Simulation summary

Crystal  System  Theory  Remark  Y 3d binding energy shift relative to defect-free bulk in the initial-state approximation (single atom 2.9 Å from the defect centre) [eV]  Y 3d binding energy shift relative to defect-free bulk in the initial-state approximation (single atom 3.0 Å from the defect centre) [eV]  Y 3d binding energy shift relative to defect-free bulk in the initial-state approximation (single atom 3.1 Å from the defect centre) [eV]  Y 3d binding energy shift relative to defect-free bulk in the initial-state approximation (single atom 3.7 Å from the defect centre) [eV]  Initial-state Y 3d core-level binding-energy shift relative to the perfect crystal (single atom 3.9 Å from the defect center, lower value of the 2 inequivalent sites at that distance) [eV]  Initial-state Y 3d core-level shift (CLS, binding-energy scale) from pristine bulk for one atom in the shell 3.9 Å from the defect center, higher in value of the shell's 2 site classes [eV]
cubic Y$_{2}$O$_{3}$  $\mathrm{V_{O}}$–$\mathrm{Si_{Y}}$ center, defect charge +1, Y site with CN = 6, host d(Y–O) = 2.25–2.33 Å  DFT (r2SCAN)  such values missed their lab check, which had only other elements  0.29  0.37  0.58  0.46  0.13  0.45